Computed values

| Formula | Space group | Functional | Result |
|---|---|---|---|
| SnCs2O2 | P2_12_12_1, orthorhombic | r²SCAN+rVV10 | 5p orbital population per Cs atom (occupied states) 5.9; Cs 5p-band center vs. VBM (occupied states) -8.68 eV; 5s orbital population per Sn atom (occupied states) 1.3; Sn 5s-band center vs. VBM (occupied states) -4.88 eV; 5p orbital population per Sn atom (occupied states) 1.5; Sn 5p-band center vs. VBM (occupied states) -2.42 eV |
| C10H11NTe | P-1, triclinic | r²SCAN+rVV10 | 5s orbital population per Te atom (occupied states) 1.7; Te 5s-band center vs. VBM (occupied states) -10.30 eV; 5p orbital population per Te atom (occupied states) 3.6; Te 5p-band center vs. VBM (occupied states) -2.49 eV |
| La2Ru | P42/mnm | r²SCAN | 5d orbital population per La atom (occupied states) 2.0; centre of gravity of the occupied La 5d states with respect to the Fermi energy -1.72 eV; 4f orbital population per La atom (occupied states) 0.2; centre of gravity of the occupied La 4f states with respect to the Fermi energy -1.68 eV; 4d orbital population per Ru atom (occupied states) 7.5; centre of gravity of the occupied Ru 4d states with respect to the Fermi energy -1.97 eV |
| C3H4LiN7O | P-1, triclinic | r²SCAN+rVV10 | 1s orbital population per H atom (occupied states) 0.5; H 1s-band center vs. VBM (occupied states) -6.79 eV |